Computed values

When tetragonal Sc4Ru3Co (No. 139) is calculated with HSE06, the calculated VBM–CBM gap is 0.0 eV.
We ran r²SCAN on the (10-10) surface of HfPd3Al2 (P-3m1) (3.8 Å film) and found that its calculated VBM–CBM gap is 0.0 eV.